Computed values

BEEF-vdW run on intermetallic Pd5Au2Cu (I4/mmm, No. 139) finished: volume = 16.1 Å^3/atom
PET-OMat-S (machine-learned potential) run on intermetallic MoCo2 (Immm, No. 71), +3% biaxial strain in the (001) plane (remark: without LO-TO splitting) finished: ω_max(Γ) = 223 cm^-1
GGA-PBEsol run on cesium rhodium fluoride (CsRhF6) (R-3, No. 148) (remark: without LO-TO splitting) finished: ω_max(Γ) = 631 cm^-1
DFT-LDA run on strontium silver phosphide (Sr2AgP) (R-3m, No. 166) finished: ΔHf = -0.64 eV/atom
HISS run on InGa3Sb2As2 (Amm2) finished: min. optical phonon freq. at Γ (imag. as negative) = 44.01 cm^-1
PET-OMat-S (machine-learned potential) run on Zr3TiFe2Al6 (R3m) finished: ΔHf = -0.44 eV/atom
r²SCAN run on YAgSeS (Cm) finished: ΔHf = -1.50 eV/atom
HSE run on In4NAs3 (P3m1, No. 156) finished: volume = 25.0 Å^3/atom
SCC-DFTB (tight binding) run on Ag finished: D(E) averaged from about 0.2 eV below to about 0.2 eV above EF = 0.338 states/eV per atom, ⟨vF⟩ = 11.67 10⁵ m/s
DD-RSH-CAM run on ZnSnP2 (P-4m2), at 8 GPa finished: calculated VBM–CBM gap = 1.54 eV; vs expt.: ZnSnP2 (chalcopyrite, I-42d): band gap = 1.45 eV (300 K, direct, undoped)
GGA-PBEsol run on chalcopyrite AgAlS2, +2.4% biaxial strain in the (110) plane (remark: without LO-TO splitting) finished: ω_max(Γ) = 420 cm^-1
r2SCAN+D3(BJ) run on LaH2I (P-3m1, No. 164), +1.8% shear strain between [11-20] and [0001] (remark: without LO-TO splitting) finished: ω_max(Γ) = 1049 cm^-1
HSE12 run on intermetallic Fe2Co (P-3m1, No. 164) finished: volume = 12.2 Å^3/atom
vdW-DF2 run on AuF2 (Cmce), +2% uniaxial strain along [001], other dimensions held (remark: without LO-TO splitting) finished: ω_max(Γ) = 421 cm^-1
HSE12s run on ordered Co2Ga0.5Al0.5Sn (Pmmm, No. 47) finished: D(E) averaged from about 0.2 eV below to about 0.2 eV above EF = 0.390 states/eV per atom, spin polarisation near the Fermi level = -27.43 %, highest spin magnetic moment among all atomic sites = 2.034 μ_B
PET-MAD-S 1.6 (machine-learned potential) run on ordered Zn0.2Cd0.8Se (R3m, No. 160) finished: ΔHf = -0.77 eV/atom
HSE06+D3(BJ) run on ordered W0.5Mo0.5S1.5Se0.5 (P3m1, No. 156), at 4 GPa finished: calculated smallest direct gap = 1.592 eV
MACE-MPA-0 (machine-learned potential) run on Ti4CdAg (P4/mmm) finished: GH = 38.77 GPa, VRH Young's modulus = 103.8 GPa, C11 = 193.7 GPa, C12 = 46.49 GPa, C13 = 87.16 GPa, C33 = 138.0 GPa
r²SCAN run on intermetallic YNiCu (P-6m2, No. 187) finished: volume = 17.6 Å^3/atom
GGA-PBEsol run on sodium lithium sulfide (NaLiS) (P4_2/mmc, No. 131) finished: me* = 0.32 m_0
GGA-PBEsol run on V4GaGe (P4/mmm), +2% biaxial strain in the (001) plane, other dimensions held (remark: without LO-TO splitting) finished: ω_max(Γ) = 319 cm^-1
r²SCAN run on Cs2NbO3F (I4mm) finished: mass density = 5.447 g/cm³, average nearest-neighbour interatomic distance = 2.245 angstrom, lattice constant a = 4.048 angstrom, c = 15.84 angstrom, average distance from the Cs site to its 9 nearest neighbors = 3.090 angstrom
r²SCAN run on Sc2Pt2Ni2ZnIn (P-4m2) finished: mass density = 10.35 g/cm³, average nearest-neighbour interatomic distance = 2.702 angstrom, lattice constant a = 4.466 angstrom, c = 6.254 angstrom, mean bond length at the Zn site for 12-fold coordination = 2.834 angstrom, mean bond length at the In site for 12-fold coordination = 2.896 angstrom
optB86b-vdW run on intermetallic IrRh7 (Fm-3m, No. 225) finished: D(E) averaged from about 0.2 eV below to about 0.2 eV above EF = 1.321 states/eV per atom